Simulation summary

[MACE-MPA-0 (machine-learned potential)] orthorhombic GeSnO₃ (space group No. 38), constrained to the GeTiO₃ lattice (remark: without LO-TO splitting): highest optical phonon frequency at Γ = 820 cm-1